Task: estimate the r²SCAN+rVV10 result for the etch step CCl4(g) → CCl3 (near the surface, with no covalent bond to it) + Cl (on 1 Sn), where the CCl3 is held as a cation (CCl4 breaking its C-Cl bond) on clean rutile SnO2(110) surface (1.29 nm² cell) (remark: sensitive to the slab's thickness; charges from the smooth valence density).
Answer: Bader charge on the reacting Sn in the TS 2.49 e, Bader charge on the reacting O in the TS -1.22 e, Bader charge on the reacting C in the TS 0.42 e and Bader charge on the reacting Cl in the TS -0.54 e